Simulation summary

Compound & Symmetry & System & Functional & Remark & Result & measured \\
\hline
Y$_{6}$MoSb$_{2}$ & No. 189 & - & r2SCAN meta-GGA & - & shear modulus μ 38 GPa; modulus of elasticity 94 GPa & - \\
Na$_{2}$ZrSnTe$_{4}$ & No. 13 & (010)-oriented surface & r²SCAN+rVV10 & - & surface energy per unit area 0.42 J/m² & - \\
Tm$_{6}$GaSb$_{2}$ & No. 189 & - & r2SCAN meta-GGA & 4f levels left out & calculated electronic band gap 0.00 eV & - \\
Cu$_{15}$GaB$_{16}$Se$_{16}$S$_{16}$ & No. 1 & - & r²SCANh & - & calculated electronic band gap 1.36 eV & - \\
Sc$_{5}$Ti$_{4}$N$_{7}$ & No. 164 & - & r2SCAN meta-GGA & - & largest local moment 0.51 μB; volume magnetization μ$_{0M}$ 0.00 T; magnitude of the spin polarization at the Fermi level 0.00 %; energy gain of the FM state over the most stable alternative spin configuration -24 meV per magnetic atom & - \\
Ca2HfZrO6 & P21/c & neutral O vacancy, O-rich & r2SCAN meta-GGA & - & energy of formation 7.18 eV & - \\
ordered RhIn$_{0.5}$Ga$_{0.5}$ & No. 123 & - & r2SCAN meta-GGA & - & D$_{calc}$ 10.81 g/cc; energy relative to competing phases 9 meV/atom; energy of cohesion 4.65 eV atom⁻¹; density of states at the Fermi level 0.30 per eV per atom & - \\
HgMo$_{3}$Te$_{6}$ & No. 160 & - & r²SCAN+rVV10 & - & magnetic moment 0.00 μB per atom & - \\
Li$_{4}$Sn & No. 87 & - & r²SCAN+rVV10 & - & magnetic moment 0.00 μB per atom & - \\
Lu$_{3}$AlO$_{6}$ & No. 148 & - & r2SCAN meta-GGA & - & formation energy -3.71 eV atom⁻¹ & - \\
LaReO$_{4}$F$_{2}$ & No. 14 & (100)-oriented surface & r²SCAN+rVV10 & - & surface energy per unit area 0.42 J/m² & - \\
MgAg$_{3}$ & No. 139 & - & r2SCAN meta-GGA & - & magnetic moment 0.00 μB per atom & - \\
ZrVZn4 & F-43m & (110) surface & r2SCAN meta-GGA & - & surface energy per unit area 1.72 J/m² & - \\
Si$_{2}$TeO$_{7}$ & No. 163 & - & r²SCAN+U & - & D$_{calc}$ 3.60 g/cc; energy relative to competing phases 19 meV/atom & - \\
Ag$_{10}$Hg$_{3}$In$_{3}$ & No. 164 & (0001)-oriented surface & RPBE & on (0001), S next to Ag, H to Hg & activation barrier E$_{a}$ for dissociating gaseous H$_{2}$S on the surface, calculated with the RPBE functional 1.48 eV; transition-state energy E$_{TS}$ for dissociative adsorption of H$_{2}$S with the RPBE functional 1.48 eV & - \\
Sr3MgCdSb2Te2 & P3m1 & - & r²SCAN+rVV10 & - & atomic volume 33.4 A^3/atom & - \\
Zn$_{4}$O$_{3}$S & No. 121 & - & r2SCAN meta-GGA & - & atomic volume 13.5 A^3/atom & - \\
W$_{2}$NiOsB$_{2}$ & No. 31 & (120)-oriented surface, treated as non-magnetic & r2SCAN meta-GGA & - & E$_{vac}$ − E$_{F}$ 4.98 eV & - \\
AcAsS & Pnma & (100) surface & r2SCAN meta-GGA & - & surface energy per unit area 0.53 J/m² & - \\
Mo$_{15}$N$_{16}$ & No. 8 & (11$\bar{1}$)-oriented surface & r2SCAN meta-GGA & - & surface energy per unit area 2.33 J/m² & - \\
tetragonal BaO2 & I4/mmm & - & r²SCAN+rVV10 & - & bulk modulus B 82 GPa & bulk modulus 105 GPa \\
W2SiO6 & P21/c & - & r²SCAN+U & - & magnetic moment 0.00 μB per atom & - \\
Th$_{2}$O$_{3}$Te & No. 129 & - & r²SCAN+rVV10 & - & D$_{calc}$ 9.36 g/cc; energy relative to competing phases 8 meV/atom; energy of cohesion 7.54 eV atom⁻¹ & - \\
LaBiAl$_{2}$O$_{6}$ & No. 36 & - & r2SCAN meta-GGA & - & minimum energy spacing between the highest and second-highest valence bands near the band edge 0.16 eV; hole effective mass in the lightest direction 1.18 m_e; hole effective mass in the heaviest direction 19.02 m_e; separation ΔE between the top valence band and the next lower band at the hole band edge 0.25 eV & - \\